Computed values

1. In1 P1, O$_\text{P}$–Si$_\text{In}$, charge +2, Cs symmetry, atom: the defect's O, with 1 Si and 1 In as neighbours: DFT (r2SCAN) (remark: the defect has a further local mode, which wasn't calculated) Einstein frequency along the stiffest axis (all other atoms fixed) 706 1/cm, Einstein wavenumber along the intermediate principal axis (all other atoms fixed) 267 1/cm, single-atom vibrational frequency in the softest direction with all other atoms frozen 225 1/cm
2. monoclinic ZrO$_2$ [P2$_1$/c], C$_\text{O}$–Ge$_\text{Zr}$, charge -2, at a 4-fold site of O, C1 symmetry, atom: the defect's C, with 1 Ge, 3 Zr and 2 O as neighbours: HSE06 at r²SCAN's lattice Einstein frequency along the stiffest axis (all other atoms fixed) 769 1/cm
3. zinc-blende ZnS, point defect S$_\text{Zn}$, charge +2, Cs symmetry, atom: the defect's S, with 2 S as neighbours: DFT (r2SCAN) (remark: the structure may be metastable in r2SCAN; the ground state's spin is unsure; the defect has a further local mode, which wasn't calculated) Einstein frequency along the stiffest axis (all other atoms fixed) 391 1/cm, Einstein wavenumber along the intermediate principal axis (all other atoms fixed) 310 1/cm, single-atom vibrational frequency in the softest direction with all other atoms frozen 160 1/cm
4. cubic C [Fd$\bar{3}$m], Mg$_\text{C}$–O$_\text{C}$, charge 0, C1 but nearly Cs symmetry, atom: the defect's O, with 2 C and 1 Mg as neighbours: PBEsol at r²SCAN's lattice (remark: the ground state's spin is unsure) Einstein frequency along the stiffest axis (all other atoms fixed) 886 1/cm
5. argutite (GeO$_2$), N$_\text{O}$–V$_\text{O}$, charge -1, C1 symmetry, atom: the defect's N, with 3 Ge as neighbours: DFT (r2SCAN) Einstein frequency along the stiffest axis (all other atoms fixed) 914 1/cm, Einstein wavenumber along the intermediate principal axis (all other atoms fixed) 780 1/cm, single-atom vibrational frequency in the softest direction with all other atoms frozen 357 1/cm
6. Al1 N1, S$_\text{N}$–Si$_\text{Al}$, charge 0, C1 but nearly Cs symmetry, atom: the defect's Si, with 3 N, 2 Al and 1 S as neighbours: PBEsol at r²SCAN's lattice Einstein frequency along the stiffest axis (all other atoms fixed) 512 1/cm
7. monoclinic HfO$_2$, La$_\text{Hf}$–H$_\text{i}$, charge 0, C1 symmetry, atom: the defect's H, with 1 O, 1 Hf and 1 La as neighbours: DFT (r2SCAN) Einstein frequency along the stiffest axis (all other atoms fixed) 3405 1/cm, Einstein wavenumber along the intermediate principal axis (all other atoms fixed) 914 1/cm, single-atom vibrational frequency in the softest direction with all other atoms frozen 659 1/cm
8. 4H-SiC [P6$_3$mc], F$_\text{C}$–Ti$_\text{Si}$, 4H polytype, charge 0, C1 but nearly Cs symmetry, atom: the defect's F, with 1 Si and 1 Ti as neighbours: HSE06 at r²SCAN's lattice Einstein frequency along the stiffest axis (all other atoms fixed) 730 1/cm
9. sapphire (Al$_2$O$_3$), C$_\text{O}$–Cu$_\text{i}$, charge 0, C1 symmetry, atom: the defect's C, with 4 Al and 1 Cu as neighbours: DFT (r2SCAN) Einstein frequency along the stiffest axis (all other atoms fixed) 890 1/cm, Einstein wavenumber along the intermediate principal axis (all other atoms fixed) 820 1/cm, single-atom vibrational frequency in the softest direction with all other atoms frozen 676 1/cm
10. Al1 As1, C$_\text{As}$–Si$_\text{Al}$, charge 0, C3v symmetry, atom: the defect's Si, with 1 C and 3 As as neighbours: DFT (r2SCAN) (remark: further local modes may be missing) Einstein frequency along the stiffest axis (all other atoms fixed) 383 1/cm, Einstein wavenumber along the intermediate principal axis (all other atoms fixed) 324 1/cm, single-atom vibrational frequency in the softest direction with all other atoms frozen 324 1/cm
11. As1 Ga1, B$_\text{Ga}$–O$_\text{As}$, charge +1, Cs symmetry, atom: the defect's O, with 1 B and 1 Ga as neighbours: DFT (r2SCAN) (remark: the structure may be metastable in r2SCAN) Einstein frequency along the stiffest axis (all other atoms fixed) 855 1/cm, Einstein wavenumber along the intermediate principal axis (all other atoms fixed) 324 1/cm, single-atom vibrational frequency in the softest direction with all other atoms frozen 254 1/cm